Task: estimate the HSE06 result for a neutral P-on-Sb antisite (site 2 of 4) in GaAl2PSb2 (P1) (24-atom cell, from the pure elements) (remark: doubtful: it includes the strain energy of another functional's geometry).
Answer: E_f -0.69 eV

Q: What does PBEsol give for a neutral Sr interstitial in SrAl₂As₂ (No. 194) (supercell size: 40 atoms, reference: pure elements)?
A: The E_f is 0.17 eV.

Q: What does BEEF-vdW give for a neutral Bi-site vacancy in PbBi₂S₄ (No. 166) (supercell size: 28 atoms, reference: pure elements) (remark: doubtful: it includes the strain energy of another functional's geometry)?
A: The E_f is 3.65 eV.

Q: What does SOGGA give for a neutral N-site vacancy in Ca₂N (dicalcium nitride) (No. 166) (N-rich case, periodic cell with 36 atoms) (remark: doubtful: it includes the strain energy of another functional's geometry)?
A: The E_f is 2.45 eV.